Computed values

- CsTl₂TaSe₄ (space group No. 121): optB88-vdW theoretical minimum direct band gap 2.465 eV
- AgCNSe (space group No. 58), under biaxial strain of +2.4% in the (010) plane, other dimensions fixed: hybrid DFT (HSE06) theoretical minimum direct band gap 3.049 eV
- Sn6H12N3OP (space group R3m): HSE06+D3 theoretical minimum direct band gap 3.346 eV
- HfPtS4 (space group P1), at 6 GPa: HSE06+D3(BJ) theoretical minimum direct band gap 1.213 eV
- Ba₂CdSeO₆ (space group No. 225): DFT (r2SCAN) theoretical minimum direct band gap 0.498 eV
- Mg2SiO4 (space group P-3m1), -2.25% uniaxial strain along [1-100], other dimensions held: HSE12s theoretical minimum direct band gap 7.226 eV, median photon energy of the optical transitions 15.01 eV [expt.: unstrained Mg2SiO4 (forsterite, Pnma): band gap = 8.8 eV]
- C₁₂H₁₂S₄ (space group No. 14): DD-RSH-CAM theoretical minimum direct band gap 3.434 eV
- iron(III) bromide (space group No. 148), P = 0.5 GPa: r²SCAN+rVV10 theoretical minimum direct band gap 1.130 eV